compound  space group  case  functional  result
SrNiSi$_2$  R3m, #160  -  PET-OMat-S (machine-learned potential)  ΔH$_f$ -0.5 eV per atom
YPdAs  P4/nmm, #129  P on the As site, 1 in 8  hybrid DFT (HSE06)  electronic density of states near the Fermi level (within about 0.4 eV) 0.059 states/eV per atom